K3LiPa2S6 (C2/m) by hybrid DFT (HSE06) => calculated band gap 2.21 eV
Ba2RhNpS6 (C2/m, No. 12) by DFT (r2SCAN) => effective density of valence states at 300 K 1.2e+20 per cm³, distance to the next valence band of its spin 0.00 eV, distance to the valence top of the other spin 0.23 eV
La2Sc3Pt4 (P21/c) by DFT (r2SCAN) => mean Bader basin volume (La) 21.8 Å³, mean Bader basin volume (Sc) 11.3 Å³, mean Bader basin volume (Pt) 30.1 Å³
YPt4CuAl2 (R-3m, No. 166) by DFT (r2SCAN) => field gradient Vzz (Al) 2.34 ×10²¹ V/m², field gradient's asymmetry (Al) 0.00, quadrupole coupling size (Al) 8.29 MHz, highest NQR line (Al) 2.49 MHz
NbRh2Al3 (P4/mmm, No. 123) by DFT (r2SCAN) => colour CIELAB (L*) 77, colour CIELAB (a*) 0.00, colour CIELAB (b*) 3, colour CIELAB (C*) 3
Cm2AsSe (R-3m) by r2SCAN+rVV10 => resistivity times mean free path along worst axis 22.2 ×10⁻¹⁶ Ω m²
LiPuO2(PO4) (P-1, No. 2) by r2SCAN+U => electrons per atom (filled shells, O 2p) 4.7, band centre from the valence band top (filled shells, O 2p) -2.66 eV
Hf3Au4 (I4/mmm, No. 139) by DFT (r2SCAN) => reflectance (450 nm) 51 %, reflectance (550 nm) 46 %, reflectance (633 nm) 48 %, reflectance (650 nm) 49 %
Tc3Te4Cl (P-1, No. 2) by r2SCAN+rVV10 => energy above hull 0.0 meV/atom, cohesive energy 4.38 eV/atom, density 6.98 g/cm³, formation energy with spin-orbit coupling -0.465 eV/atom
Ca3GeO4Cl2 (Pnma, No. 62) by r2SCAN with spin–orbit coupling => valence spin splitting 0.00 meV, valence spin splitting coefficient α 0.00 eV Å, conduction spin splitting 0.00 meV, conduction spin splitting coefficient α 0.00 eV Å
Rb2KPaF8 (I-4m2, No. 119) by DFT (r2SCAN) => distance to the next conduction band 0.00 eV, hole mass 36 m_e, hole density of states mass 26 m_e, effective density of valence states at 300 K 3.4e+21 per cm³, distance to the next valence band 0.00 eV
YZr2Sn (Cmcm) by DFT (r2SCAN) => states at Fermi level with spin-orbit coupling 0.48 per eV per atom
Pd5Zn3 (Pbam, No. 55) by DFT (r2SCAN) => mean interband ε2 from 800 to 2500 nm 50
KCrUO6(NO3) (P21/c, No. 14) by DFT (r2SCAN) => nearest neighbours (N–O) 1.21 Å, nearest neighbours (Cr–O) 1.58 Å, nearest neighbours (U–O) 1.78 Å, nearest neighbours (K–O) 2.72 Å
Hf2NiGe2 (C2/m, No. 12) by DFT (r2SCAN) => states at the Fermi level 0.52 per eV per atom
BaPdTe (P63/mmc, No. 194) by r2SCAN+rVV10 => volume 28.8 Å³ per atom